At the r²SCAN level, monoclinic CsBaPO₄ (space group P2₁/m) shows a quadrupole coupling size (Ba) of 27.1 MHz, a highest NQR line (Ba) of 13.6 MHz, a field gradient Vzz (P) of -0.89 ×10²¹ V/m² and a field gradient's asymmetry (P) of 0.75. At the r²SCAN level, NbAlB (space group Cmcm) shows a quadrupole coupling size (Al) of 3.73 MHz, a highest NQR line (Al) of 1.09 MHz, a field gradient Vzz (B) of 0.50 ×10²¹ V/m², a field gradient's asymmetry (B) of 0.51, a quadrupole coupling size (B) of 0.495 MHz and a highest NQR line (B) of 0.258 MHz. At the r2SCAN+U level, orthorhombic KMnAlF₆ (space group Pnma) shows a quadrupole coupling size (Mn) of 41.1 MHz, a highest NQR line (Mn) of 11.6 MHz, a field gradient Vzz (Al) of 1.49 ×10²¹ V/m², a field gradient's asymmetry (Al) of 0.05, a quadrupole coupling size (Al) of 5.26 MHz and a highest NQR line (Al) of 1.58 MHz. According to r²SCAN, tetragonal CaCo₂SiP (space group I4mm) has a quadrupole coupling size (Co) of 27.5 MHz, a highest NQR line (Co) of 5.65 MHz, a field gradient Vzz (Si) of 3.63 ×10²¹ V/m², a field gradient's asymmetry (Si) of 0.10, a field gradient Vzz (P) of 3.84 ×10²¹ V/m² and a field gradient's asymmetry (P) of 0.04. According to r²SCAN, hexagonal Zr₃Nb₂Sn₃ (space group P6₃/mcm) has a quadrupole coupling size (Nb) of 52.4 MHz, a highest NQR line (Nb) of 8.73 MHz, a field gradient Vzz (Sn) of 10.3 ×10²¹ V/m² and a field gradient's asymmetry (Sn) of 0.63. At the r²SCAN level, La2CuAsS5 (space group Cmc21) shows a quadrupole coupling size (As) of 32.1 MHz and a highest NQR line (As) of 17.1 MHz. At the r²SCAN level, orthorhombic ZnScAlS₄ (space group Imma) shows a quadrupole coupling size (Sc) of 4.99 MHz, a highest NQR line (Sc) of 1.02 MHz, a field gradient Vzz (Al) of -0.37 ×10²¹ V/m², a field gradient's asymmetry (Al) of 0.27, a quadrupole coupling size (Al) of 1.29 MHz and a highest NQR line (Al) of 0.383 MHz. At the r2SCAN+rVV10 level, orthorhombic C₁₀H₁₈AuClCuN₄O₄ (space group C222₁) shows a quadrupole coupling size (Cl) of 0.455 MHz and a highest NQR line (Cl) of 0.240 MHz. According to r2SCAN+rVV10, rhombohedral HgSbAs (space group R3m) has a quadrupole coupling size (As) of 15.9 MHz and a highest NQR line (As) of 7.97 MHz. At the r²SCAN level, tetragonal CaRu₂B₂ (space group I4/mmm) shows a quadrupole coupling size (Ru) of 188 MHz, a highest NQR line (Ru) of 56.5 MHz, a field gradient Vzz (B) of 1.90 ×10²¹ V/m², a field gradient's asymmetry (B) of 0.00, a quadrupole coupling size (B) of 1.87 MHz and a highest NQR line (B) of 0.935 MHz. At the r²SCAN level, trigonal CaSc₂S₃ (space group P-3m1) shows a quadrupole coupling size (Sc) of 0.758 MHz and a highest NQR line (Sc) of 0.162 MHz. According to r²SCAN, Cu6Zn2Ga (space group C2/m) has a quadrupole coupling size (Ga) of 6.66 MHz and a highest NQR line (Ga) of 3.43 MHz. According to r2SCAN+U, CaPuBr6 (space group R-3) has a quadrupole coupling size (Br) of 110 MHz and a highest NQR line (Br) of 56.2 MHz. According to r2SCAN+rVV10, orthorhombic Sr₂ScAlSe₅ (space group Cmc2₁) has a quadrupole coupling size (Al) of 5.12 MHz and a highest NQR line (Al) of 1.40 MHz. According to r²SCAN, trigonal CoCuSb₂ (space group P-3m1) has a quadrupole coupling size (Cu) of 26.0 MHz, a highest NQR line (Cu) of 13.0 MHz, a field gradient Vzz (Sb) of 10.9 ×10²¹ V/m², a field gradient's asymmetry (Sb) of 0.00, a quadrupole coupling size (Sb) of 143 MHz and a highest NQR line (Sb) of 42.9 MHz. At the r2SCAN+rVV10 level, C14H13ClCuN2O6 (space group P-1) shows a quadrupole coupling size (Cl) of 27.3 MHz and a highest NQR line (Cl) of 13.7 MHz.